First-principles data

## decomposition of adsorbed CH3NH2 to adsorbed CH2NH2 and adsorbed H on silicon-terminated HfSi(210) (indexed with b < c < a)
optB88-vdW//rev-vdW-DF2 results
remark: not checked against measurements
reaction energy E_rxn, non-interacting separate adsorbates: 0.77 eV

## C dangling bond with three Si back bonds near the interface of SiO2 on 4H-SiC{0001} polar faces, 0.8 Å into the 4H-SiC from interface 2, the C face, (000-1), of 4H-SiC against SiO2, total charge 0, reaction: C-H + H′2 → C-H′ + HH′
HSE06 results
remark: one path at one site in one model; this method missed its lab check
ΔEIS relative to a lone neutral passivated DB and H2 gas: 0.05 eV
transition-state energy ETS referenced to the isolated neutral passivated dangling bond and H2(g): 3.47 eV
relative energy of the final state (zero = neutral passivated site alone + H2 gas): 0.05 eV

## GaN(10-10) with coadsorbed NH2 and H, one on each first-layer Ga and N atom, respectively, surface N atom (bonded to 2 H and Ga; accepting 2 H bonds from N, donating an H bond to N; level with the surface's top heavy atom; one of 6 alike)
r²SCAN on r²SCAN+rVV10 geometries results
ground-state QTAIM charge of N: -1.39 e
Bader charge of N with the core hole (hole charge included): -1.27 e

## gas-phase dissociative ionization e⁻ + TaCl5(NHMe2) → TaCl4(NHMe2)⁺ + Cl + 2 e⁻
B2GP-PLYP-D3(BJ)//ωB97X-D3(BJ) results
remark: not checked against measurements
0 K thermochemical limit for the reaction: 10.23 eV

## single N-for-O substitution in amorphous-phase In2O3, at an O site originally bonded to In at 2.17 Å, In at 2.18 Å, In at 2.29 Å, In at 2.37 Å
DD-PBE0 results
remark: a learned potential made the glass; not checked against measurements, and a related check on crystals missed; a single hole may be bound too weakly; one site in one model
donor ionization energy (+/0): 0.02 eV
charge-state transition level (0/-) under the CBM: 0.13 eV
charge-state transition level (+/0) referenced to the VBM: 2.59 eV
acceptor ionization energy (0/-): 2.48 eV

## wurtzite AlN (0001) slab model (space group P63mc, 10 cation layers, no substrate), bare
LDA on r²SCAN+rVV10 geometries results
remark: not checked against measurements; unsure, as the film's gap is nearly or fully closed in r2SCAN+rVV10; includes the effect of the field from its faces' net charge
slab energy in excess of the bulk crystal divided by the total area of both surfaces: 3.849 J m-2
total energy minus that of bulk wurtzite (B4, P63mc): 400.3 meV per cation

## gaseous MoCpH(CO)3, name: tricarbonyl(cyclopentadienyl)hydridomolybdenum
B2GP-PLYP-D3(BJ)//ωB97X-D3(BJ) results
remark: not checked against measurements
IE_v: 8.09 eV
adiabatic ionisation potential (AIP): 7.75 eV
AEA with rearrangement upon electron attachment: 0.48 eV
vertical detachment energy of the rearranged anion: 1.77 eV

## amorphous ternary oxide containing gallium and zinc in a mole ratio of 5 to 1, O vacancy holding two H (charge +1; as two H on metals; the missing O was bonded to 2 Ga and 2 Zn; nearest metals Ga at 2.0 Å, Zn at 2.0 Å, Zn at 2.3 Å, Ga at 2.4 Å and Ga at 3.3 Å)
r2SCAN results
remark: not checked against measurements; a learned potential made the glass; this form is never the stable one in HSE06
RMS field spread σB of the whole In, Ga and H EPR hyperfine pattern about its center of gravity: 15.9 mT
residual In, Ga and H hyperfine-induced ESR width without the dominant nucleus (SD of the full spectrum about its centre): 6.6 mT
normalized participation ratio of the spin density (~170-atom cell): 0.037

## ZrO2 [Pca21], substitutional molybdenum on the zirconium site (MoZr)
DD-RSH-CAM results
remark: a further charge may be stable
highest stable charge state: 2 e

## the aqueous cleavage of the Sn-O bond of Sn(OH)2F-OSn(OH)3 (a cluster model of SnO2) by HF with H3O⁺, 3 further explicit waters, etchant at 1 mol/L, its parts already together, a path on which the metal first binds the new group
r²SCAN-D4/SMD//B3LYP-D4 results
remark: this method missed its lab check; the metal has fewer neighbors than in many solids, so may react far more easily than its film; the metal may hold too few waters; ωB97M-V's barriers on metals are below measured ones; forms with a further bridge, which can be much lower, were left out
Gibbs free energy of activation ΔG‡ at 25 °C for the greatest climb from the reactants or any previously reached minimum: 62.8 kJ/mol
log10 k (Eyring, per bond, k in s⁻¹, 25 °C, 1 M preassociated etchant): 1.8

## WO3 [P21/c], substitutional molybdenum on the tungsten site (MoW)
DD-RSH-CAM results
dNN(Mo–O) at q = -2: 1.69 Å
molybdenum displacement from the lattice site in the -2 charge state: 0.11 Å

## gaseous AlCl2(Me-amd), name: dichloro(N,N'-dimethylacetamidinato)aluminium
ωB97M-V//ωB97X-D3(BJ) results
remark: not checked against measurements
IE_v: 8.68 eV
adiabatic ionisation potential (AIP): 8.33 eV

## amorphous TiO2 with 4.1 OH per nm², MoO2Cl2 adsorbed on a full inhibitor layer of acetylacetone (enol) (bound by Hacac + OH* → C5H7O2* + H2O; 2.0 per nm²), less one molecule per cell,, 1.46 nm² cell
transition-state theory on HSE06-D3(BJ)//r²SCAN+rVV10 results
remark: not checked against measurements; a better pose may have been missed; one patch of a glass that a learned potential made; with estimated vibrations
Arrhenius Ea for molecular desorption at 400 °C: 1.20 eV
log10(k_des/s⁻¹) for molecular desorption at 250 °C: 5.5
log10(k_des/s⁻¹) for molecular desorption at 400 °C: 8.2
log10(k_des/s⁻¹) for molecular desorption at 550 °C: 9.8

## fluorinated monoclinic HfO2(-111), with 18.3 F per nm², surface Hf atom (bonded to 3 O and 4 F, and to S of the adsorbate; 2.1 Å below the adsorbate-free surface's top heavy atom) beside intact adsorbed EtSH, coverage 0.76 per nm²
r²SCAN ΔSCF on r²SCAN+rVV10 geometries results
remark: its lab check passed, but had no case like this; the surface is metastable, as it has a lower form; its calibration, in a metal, may not carry over; a bond of the surface opens; less sure for a transition metal in a compound
BE(Hf 4f7/2) relative to E_vac of the surface prior to adsorption (single-line experimental calibration): 24.65 eV

## amorphous indium gallium zinc oxide with an atomic ratio of In:Ga:Zn = 1:2:1, Zn atom (neighbours O at 1.84, 1.91 and 1.99 Å; nearest metal Ga at 2.73 Å; 2.0 Å from the defect) at an O vacancy (charge +1; the missing O was bonded to 1 In, 1 Ga and 1 Zn; nearest metals In at 1.9 Å, Zn at 2.0 Å, Ga at 2.6 Å, Ga at 3.7 Å and Ga at 3.9 Å)
LAK on r²SCAN geometries results
remark: not checked against measurements; a learned potential made the glass; the isotropic part lacks core polarization; this form is never the stable one in HSE06
zinc-67 isotropic hyperfine constant: -29.7 MHz
principal ⁶⁷Zn HFCC (smallest in magnitude): -23.6 MHz
⁶⁷Zn hyperfine coupling Ayy (intermediate-magnitude principal value): -27.8 MHz
largest-magnitude principal value of the ⁶⁷Zn hyperfine tensor: -37.9 MHz

## gas-phase dissociative electron attachment e⁻ + GaCl(NMe2)2 → Ga(NMe2)2⁻ + Cl
r²SCAN-D4//ωB97X-D3(BJ) results
remark: not checked against measurements
0 K thermochemical limit for the reaction: 2.88 eV

## otherwise hydrogen-saturated 2×1 silicon (001) surface, band of the symmetric Ge-Si stretch of Si bonded to two Cl and two Ge (mixed with the symmetric Si-Cl stretch of Cl bonded to Si; motion of the slab's own bonds; one mode per cell) at the reacting site after the step SiCl2(g) → SiCl2* (at the two atoms of one dimer (bare Ge and bare Ge)), 2.4 nm² cell
r²SCAN+rVV10 results
remark: the product may have lower forms; less sure, as it couples to atoms that were held
wave number (harmonic): 304 cm^-1

## tBuNH2 adsorbed on amorphous SiO2 with 4.1 OH per nm², coverage 0.69 per nm², intact
r²SCAN+rVV10 results
remark: one small patch, and a learned potential made the glass; the surface is metastable, as it has a lower form; at best metastable, as a reacted form is lower in r2SCAN+rVV10
slab deformation energy: 0.48 eV
adsorbate strain energy (distortion/interaction analysis): 0.02 eV
adsorbate-surface interaction energy relative to the deformed fragments: -1.74 eV
non-local dispersion part of the adsorption energy: -0.33 eV

## a-Si3N4 with 4.3 NH2/nm² and 4.3 NH/nm², reaction EtSH → SEt* + H* (by S-H scission, opening one of the surface's Si-N bonds; EtSH = ethanethiol), 1.16 nm² cell, gas at 10 Pa
transition-state theory on optB88-vdW//r²SCAN+rVV10 results
remark: r2SCAN+rVV10 missed its lab check on sticking probabilities; its edge-sharing tetrahedra may be unusually reactive; one patch of a glass that a learned potential made; the product can fall back, so it assumes a further step that takes 1 s; the slab has a lower form; with estimated vibrations
base-10 logarithm of the per-site net rate in s⁻¹ at 150 °C, assuming no competing reactions: -7.7
base-10 logarithm of the per-site net rate in s⁻¹ at 250 °C, assuming no competing reactions: -8.9
base-10 logarithm of the per-site net rate in s⁻¹ at 350 °C, assuming no competing reactions: -9.7
base-10 logarithm of the per-site net rate in s⁻¹ at 450 °C, assuming no competing reactions: -10.2

## phosphosilicate glass with one P to eight Si (modelled as Si32P4O74), one H2 molecule, at one cell's bottleneck, in a ring of 7 Si, 1 P and 8 O atoms, centred 2.16 Å from the nearest atom of the undisturbed glass, closest contact H to O 2.18 Å, at the transition state
r²SCAN+rVV10 results
remark: the glass is a bond-switching model
harmonic wavenumber ν̃ of the highest-frequency guest mode in a rigid glass matrix: 4410 cm^-1
2nd highest harmonic frequency from the guest-only partial Hessian: 700 cm^-1
3rd highest guest harmonic frequency in the frozen-host approximation: 550 cm^-1
4th highest guest harmonic frequency in the frozen-host approximation: 360 cm^-1
5th highest guest harmonic frequency in the frozen-host approximation: 330 cm^-1

## gas-phase dissociative electron attachment e⁻ + ZrCl(OMe)2 → Zr(OMe)2⁻ + Cl
B2GP-PLYP-D3(BJ)//ωB97X-D3(BJ) results
remark: not checked against measurements
0 K thermochemical limit for the reaction: 4.88 eV

## zinc-blende AlAs, substitutional titanium on the aluminum site (TiAl)
HSE06 results
remark: less sure for a partly filled d or f shell; this method missed its lab check
charge-state transition level (+/0) referenced to the VBM: 0.65 eV
donor ionization energy (+/0): 1.44 eV
acceptor ionization energy (0/-): 1.72 eV
charge-state transition level (0/-) under the CBM: 0.37 eV

## a-InGaZnO4 (low density, 5.53 g/cc), In atom (bonded to 4 O at 2.03 to 2.08 Å), defect-free, quenched sample 6
HSE06 on r²SCAN geometries results
remark: such values missed their lab check, which had only other elements; a learned potential made the glass
C_Q(¹¹⁵In): -200 MHz

## hydroxyl-covered (0001) facet of hexagonal-phase La2O3 (10.0 OH/nm²), band of the bend of OH bonded to two La (the higher in wavenumber of 2 such; one mode per cell), 1.2 nm² cell
rev-vdW-DF2 results
remark: not checked against measurements; one of several forms of this termination
infrared intensity per cell for polarization perpendicular to the surface: 1.1 km/mol

## Si–O bond cleavage in Si(OSiH3)F2-OSiH3 (a cluster model of SiO2) by HF in aqueous solution, 3 further explicit waters, etchant at 1 mol/L, an alternative to the lowest path found, associative path
DLPNO-CCSD(T)/CBS//B3LYP-D4 plus ωB97M-V/SMD solvation results
remark: this method missed its lab check
Gibbs free energy of activation ΔG‡ at 25 °C for the greatest climb from the reactants or any previously reached minimum: 65.6 kJ/mol

## reaction CH3CCCCH* + O* → CH2CCCCH* + OH* on the Mo(110) surface
optB88-vdW//rev-vdW-DF2 results
remark: the same calculation in rev-vdW-DF2 missed its lab check
activation energy Ea (reference: reactants adsorbed separately): 1.66 eV

## amorphous Ga2O3, metal atom (of those within 4 Å) whose 1s level changes most at interstitial H (charge +1)
r²SCAN ΔSCF results
remark: not checked against measurements; a learned potential made the glass; some sites include a lasting rearrangement of the glass
site-to-site variation (1σ) in the Ga 2p core-level shift across the 16 sites where the atom in question is Ga: 0.32 eV

## electron-induced heterolytic cleavage of an isolated PbH3 molecule into H⁻ and the ion–neutral complex PbH2⁺
r²SCAN-D4//ωB97X-D3(BJ) results
remark: not checked against measurements
0 K thermochemical limit for the reaction: 7.54 eV

## S-doped Σ9 (221)[1-10] symmetric tilt grain boundary of fcc Ir, one solute atom per 0.89 nm²
PBEsol results
remark: only its sign in r2SCAN was checked against measurements
solute-induced change in the work of separation per solute atom in the Rice-Wang model, solute staying where cleavage leaves it (negative = embrittling): -1.97 eV

## aqueous reaction H3PO4 + H6O10Si6 (SMILES O[Si]12O[SiH]3O[SiH]4O[SiH](O3)O[SiH](O[SiH](O4)O1)O2) → H9O14PSi6 (SMILES O=P(O)(O)O[Si]1(O)O[SiH]2O[SiH]3O[SiH](O)O[SiH](O3)O[SiH](O2)O1), undissociated molecules at 1 mol/L in pure water, no explicit solvent
LC-ωPBE-D3(BJ)/SMD//B3LYP-D4 results
remark: checked against only a few measurements
reaction free energy at 25 °C: 22.8 kJ/mol

## β-ZrF4 (100) surface, reaction Zr* + 4 F* + 3 HI(g) → Zr vacancy + ZrFI3(g) + 3 HF(g) at a top Zr atom (originally bonded to 6 F), 1.54 nm² cell
r²SCAN+rVV10 results
remark: this method missed its lab check on which materials etch
overall reaction energy, normalized per atom removed: 4.33 eV

## the gas-phase reaction GaMe2(CH2Ph) → GaMe2 + CH2Ph
a collision-limit estimate on PBE0-D3(BJ) results
remark: not checked against measurements
log10 of the upper limit to the high-pressure-limit rate constant (s⁻¹) at 200 °C: -9.1
log10 of the upper limit to the high-pressure-limit rate constant (s⁻¹) at 300 °C: -4.1
log10 of the upper limit to the high-pressure-limit rate constant (s⁻¹) at 400 °C: -0.6